Simulation summary

r2SCAN meta-GGA run on Cu6Hg3As4S12 (space group R3) finished: electron density of states mass = 0.15 m_e, effective density of conduction states at 300 K = 1.5e+18 per cm³, distance to the next conduction band = 0.95 eV, hole mass = 0.78 m_e, hole density of states mass = 1.5 m_e, effective density of valence states at 300 K = 4.8e+19 per cm³
r2SCAN+rVV10 run on C14H20CoN18S2 (space group #2) finished: site moments (Co) = 2.55 μB
r2SCAN meta-GGA run on Ca3 In8 Mg3 (space group #71) finished: absorption of a small sphere in water (400 to 700 nm) = 11 μm²/μm³, absorption of a small sphere in water (700 to 1350 nm) = 3.9 μm²/μm³
r2SCAN meta-GGA run on Zr3Zn3Ga (space group Imm2) finished: elastic constant (C11) = 158 GPa, elastic constant (C12) = 83.0 GPa, elastic constant (C13) = 78.3 GPa, elastic constant (C22) = 215 GPa, elastic constant (C23) = 58.7 GPa, elastic constant (C33) = 216 GPa